Computed values

r2SCAN on r2SCAN+rVV10 geometries predicts that a surface Co atom (bonded to 9 Co, and to 2 C of the adsorbate; 0.1 Å above the adsorbate-free surface's top heavy atom; one of 2 alike) beside intact adsorbed PhSH on bare Co(0001) surface (adsorbate coverage of 1.19 per nm²) (remark: at best metastable, as a reacted form is lower) has an atoms-in-molecules (AIM) charge on Co in the ground state of 0.12 e, a Bader charge of Co with the core hole (hole charge included) of 0.01 e, an on-site spin magnetic moment μs of Co (ground state, no core hole) of 1.62 Bohr magnetons and a Co local spin moment in the core-ionized state of 0.33 Bohr magnetons.